* Al(CH3)3I adsorbed on Mo(111): rev-vdW-DF2 nearest surface Mo distance from adsorbate C 2.39 Å, nearest surface Mo distance from adsorbate H 2.15 Å, nearest surface Mo distance from adsorbate I 2.88 Å, maximum Al–C bond distance in the adsorbate 2.03 Å, adsorbate Al–I bond length 2.88 Å